Cu substitution for Al at the (101)[010] symmetric tilt GB in CuAl$_2$ (θ phase) (substituting on the most compressed Al site, one antisite atom per 0.92 nm²) was studied in DFT-r2SCAN (remark: not checked against measurements; a lower structure of the clean boundary exists), where its segregation energy from a substitutional site in bulk CuAl2 (negative if bound) equals -0.54 eV.